Calculated properties

Compound  Case  Theory  Remark  Molecular adsorption energy (negative if bound) [eV]
bare (110) face of tungsten  Mo(CO)6 adsorbed on a full inhibitor layer of 2,2,6,6-tetramethyl-3,5-heptanedione (enol) (bound by Hthd → C11H19O2* + ½ H2; 1.3 per nm²), less one molecule per cell,, surface cell area 1.48 nm²  r²SCAN+rVV10  not checked against measurements; the adsorbed molecule has taken so much charge that it has all but reacted  -5.75
non-crystalline HfO2 with 6.7 surface OH groups per square nanometer  tetrakis(dimethylamido)hafnium adsorbed on a full inhibitor layer of pivalic acid (bound by tBuCOOH + OH* → C5H9O2* + H2O; 3.3 per nm²), less one molecule per cell,, surface cell area 1.19 nm²  ωB97M-V//r²SCAN+rVV10  not checked against measurements; one patch of a glass that a learned potential made  -1.18
methylated amorphous SiO2 (a model of SiOCH), with 2.8 Si-CH3 and 1.4 OH per nm²  tricarbonyl(trimethylenemethane)ruthenium adsorbed on a full inhibitor layer of butyl(dimethylamino)dimethylsilane (bound by SiMe2(nBu)(NMe2) + H* → SiC6H15* + C2H7N; 0.7 per nm²), 1.45 nm² cell  optB88-vdW//r²SCAN+rVV10  not checked against measurements; one patch of a glass that a learned potential made; the slab may have a lower form  -0.83
bare (111) face of copper  tetrakis(dimethylamido)hafnium adsorbed on a full inhibitor layer of pyridine (bound by pyridine → C5H4N* + ½ H2; 4.7 per nm²), less one molecule per cell,, surface cell area 1.48 nm²  rev-vdW-DF2//r²SCAN+rVV10  not checked against measurements  -0.77